When AuV<sub>3</sub>N in Pm-3m, #221 is calculated with r2SCAN, the magnitude of the N quadrupole coupling constant is 0.049 MHz and the highest N NQR frequency is 0.037 MHz.
When BiPd<sub>2</sub>Sc<sub>5</sub> in I4/mcm, #140 is calculated with r2SCAN, the magnitude of the Bi quadrupole coupling constant is 46.0 MHz and the highest Bi NQR frequency is 7.67 MHz.
We ran r2SCAN+rVV10 on Cs2TcI2Br4 in I4/mmm and found that its magnitude of the Tc quadrupole coupling constant is 3.17 MHz, its highest Tc NQR frequency is 0.528 MHz, its EFG tensor eigenvalue V<sub>zz</sub> for I is 49.6 ×10²¹ V/m², its EFG asymmetry parameter η at the I site is 0.00, its magnitude of the I quadrupole coupling constant is 825 MHz and its highest I NQR frequency is 247 MHz.
When K2Cu(SO4)2·6H2O in P21/c is calculated with r2SCAN+U, the magnitude of the Cu quadrupole coupling constant is 110 MHz, the highest Cu NQR frequency is 62.4 MHz, the EFG tensor eigenvalue V<sub>zz</sub> for S is -0.87 ×10²¹ V/m², the EFG asymmetry parameter η at the S site is 0.38, the magnitude of the S quadrupole coupling constant is 1.47 MHz and the highest S NQR frequency is 0.751 MHz.
We ran r2SCAN on Ga<sub>2</sub>Au<sub>4</sub>TiSc in P4/mmm, #123 and found that its magnitude of the Ti quadrupole coupling constant is 0.675 MHz and its highest Ti NQR frequency is 0.145 MHz.
When GaScCa in P4/nmm, #129 is calculated with r2SCAN, the magnitude of the Sc quadrupole coupling constant is 14.3 MHz, the highest Sc NQR frequency is 3.07 MHz, the EFG tensor eigenvalue V<sub>zz</sub> for Ga is 6.21 ×10²¹ V/m², the EFG asymmetry parameter η at the Ga site is 0.00, the magnitude of the Ga quadrupole coupling constant is 25.7 MHz and the highest Ga NQR frequency is 12.8 MHz.
We ran r2SCAN+rVV10 on K<sub>2</sub>Sb<sub>2</sub>Se<sub>5</sub> in P-1, #2 and found that its magnitude of the Sb quadrupole coupling constant is 228 MHz and its highest Sb NQR frequency is 65.0 MHz.
We ran r2SCAN+U on UCrLaO<sub>6</sub> in P-31c, #163 and found that its magnitude of the Cr quadrupole coupling constant is 1.58 MHz, its highest Cr NQR frequency is 0.790 MHz, its EFG tensor eigenvalue V<sub>zz</sub> for O is 2.99 ×10²¹ V/m², its EFG asymmetry parameter η at the O site is 0.75, its magnitude of the O quadrupole coupling constant is 1.85 MHz and its highest O NQR frequency is 0.510 MHz.
We ran r2SCAN on CaPt2Ga2 in I4/mmm and found that its magnitude of the Ga quadrupole coupling constant is 6.78 MHz and its highest Ga NQR frequency is 3.39 MHz.
When Ga<sub>2</sub>Sc<sub>2</sub>Gd<sub>2</sub>O in I4/mmm, #139 is calculated with r2SCAN, the magnitude of the Sc quadrupole coupling constant is 13.3 MHz, the highest Sc NQR frequency is 2.86 MHz, the EFG tensor eigenvalue V<sub>zz</sub> for Ga is 0.90 ×10²¹ V/m², the EFG asymmetry parameter η at the Ga site is 0.00, the magnitude of the Ga quadrupole coupling constant is 3.72 MHz and the highest Ga NQR frequency is 1.86 MHz.
When Ti<sub>2</sub>NaSbO<sub>6</sub> in P4mm, #99 is calculated with r2SCAN, the magnitude of the Ti quadrupole coupling constant is 7.72 MHz, the highest Ti NQR frequency is 1.57 MHz, the EFG tensor eigenvalue V<sub>zz</sub> for Sb is -22.1 ×10²¹ V/m², the EFG asymmetry parameter η at the Sb site is 0.00, the magnitude of the Sb quadrupole coupling constant is 290 MHz and the highest Sb NQR frequency is 87.0 MHz.
We ran r2SCAN on In<sub>2</sub>Pd<sub>2</sub>Y<sub>3</sub> in Cmmm, #65 and found that its magnitude of the In quadrupole coupling constant is 133 MHz and its highest In NQR frequency is 21.9 MHz.